Computed values

* Sc4PtZn2Ga (R-3m), Hf substituting for Sc (8-fold site), 1 in 16: HISS DOS within ~0.4 eV of E_F 0.339 states/eV per atom
* triclinic PdAu7Ag4 (P-1), neutral Pd-on-Ag antisite defect (next to 3 Ag, 8 Au and 1 Pd), 24-atom cell: r2SCAN+D3(BJ)-ATM DOS within ~0.4 eV of E_F 0.282 states/eV per atom
* monoclinic Hf4NbC2N3 (Cm), neutral Hf vacancy defect (site 4 of 4), 30-atom cell: r2SCAN DOS within ~0.4 eV of E_F 0.230 states/eV per atom
* rhombohedral CuInTe2 (R3m), neutral Cu interstitial, 28-atom cell: r2SCAN+D3(BJ) DOS within ~0.4 eV of E_F 0.185 states/eV per atom
* Nb4WMo3 (P4/mmm): r2SCAN DOS within ~0.4 eV of E_F 0.689 states/eV per atom
* trigonal SrPtIn (P31m), substitutional Pb impurity at the In site, 1 in 9: r2SCAN DOS within ~0.4 eV of E_F 0.463 states/eV per atom
* trigonal TiTaNb2Co8 (P3m1), substitutional Pt impurity at the Co site (site 4 of 4), 1 in 24: PBEsol DOS within ~0.4 eV of E_F 1.411 states/eV per atom, spin polarization P close to the Fermi level -6.87 %, total spin magnetic moment of the cell 8.767 μB, largest single-site spin moment (m_max) 0.608 μB
* tetragonal Hf4CN (I41md), substitutional O impurity at the N site, 1 in 6: PBEsol DOS within ~0.4 eV of E_F 0.476 states/eV per atom
* CaC2-type YC2, substitutional Br impurity at the C site, 1 in 16: LDA DOS within ~0.4 eV of E_F 0.261 states/eV per atom
* FeNiGa2 (P4/mmm), Zn substituting for Ga, 1 in 16: HSEsol DOS within ~0.4 eV of E_F 0.181 states/eV per atom
* ZrRu2Ge2 (I4/mmm): HISS DOS within ~0.4 eV of E_F 0.246 states/eV per atom, Hill shear modulus 78.37 GPa, E_Hill 208.0 GPa, elastic stiffness constant C11 300.3 GPa, elastic stiffness constant C12 152.1 GPa, elastic stiffness constant C13 143.8 GPa
* cubic Laves phase Mg2Th, substitutional K impurity at the Th site, 1 in 8: HSEsol DOS within ~0.4 eV of E_F 0.778 states/eV per atom